Crystal & Symmetry & Method & Result \\
\hline
NbZrSr2O6 & P4/mmm, tetragonal & r2SCAN & principal EFG component Vzz at the Sr site 0.00 ×10²¹ V/m²; principal EFG component Vzz at the Zr site 5.44 ×10²¹ V/m²; electric field gradient asymmetry η at the zirconium nucleus 0.00; size of the Zr NMR quadrupolar coupling CQ 23.1 MHz; highest ν_NQR(Zr) 6.94 MHz; principal EFG component Vzz at the Nb site -4.21 ×10²¹ V/m² \\
ZnMg4Ca & Pmma, orthorhombic & r2SCAN & Ca-3d N(EF) per eV per Ca atom 0.66; Zn-3d N(EF) per eV per Zn atom 0.004 \\